With harmonic transition-state theory on RPBE//rev-vdW-DF2, we obtain for the reaction Rh(cod)(Cp)* + H* → Rh(cod)* + CpH* on Rh(111) (cod: 1,5-cyclooctadiene) (remark: the path may rise further; only an estimate, as no saddle converged) a base-10 logarithm of the per-site forward rate constant in s⁻¹ at 200 °C and unit coverages of 3.6, a base-10 logarithm of the per-site forward rate constant in s⁻¹ at 300 °C and unit coverages of 5.2, a base-10 logarithm of the per-site forward rate constant in s⁻¹ at 400 °C and unit coverages of 6.3 and a log10 of the reverse rate coefficient in s⁻¹ per surface site at 300 °C, for unit coverages of the reacting species of -1.8.
With HSE06 on r2SCAN geometries, we obtain for the inclusion of four hexagonally stacked layers on (111) in InSb in F-43m (both faces together) (remark: not checked against measurements; the cell has little or no gap) a fault energy per unit area of 64.3 mJ/m².